an antiparallel bilayer of SnS2 on GaS in AbbA CbA stacking, sites lettered from the bottom, anions in capitals, strained to a common lattice by rev-vdW-DF2 (remark: not checked against measurements; sensitive to the choice of valence shells) -> energy with respect to the AbbA BaC stacking configuration -3.18 meV per unit cell, d_int (distance between the layers' facing atomic planes) 3.018 Å
antiparallel PtS2/GaS heterobilayer with AbbA CbA stacking (PtS2 on top), sites lettered from the bottom, anions in capitals, strained to a common lattice by rev-vdW-DF2 (remark: not checked against measurements; sensitive to the choice of valence shells) -> energy with respect to the AbbA BaC stacking configuration -9.32 meV per unit cell, d_int (distance between the layers' facing atomic planes) 2.909 Å